Q: What does r²SCAN+rVV10 give for a (112)-oriented surface of Sr<sub>5</sub>Bi<sub>3</sub>O in I4/mcm, No. 140?
A: The E<sub>surf</sub> is 0.67 J m-2.